Simulation summary

| compound | symmetry | system | method | result |
|---|---|---|---|---|
| Al₂W₃Ti₃ | R32, no. 155 | Ta substituting for W (TaW), 1-in-12 replacement | BLYP | density of states within about 0.4 eV of the Fermi energy 1.098 states/eV per atom |
| AlNi₉Ge₂ | P4/mmm, no. 123 | neutral Al-on-Ge antisite (AlGe), 48-atom supercell | PBEsol | density of states within about 0.4 eV of the Fermi energy 0.886 states/eV per atom; spin polarisation of the electronic states near the Fermi level -11.63 %; largest atomic spin magnetic moment 0.159 Bohr magnetons |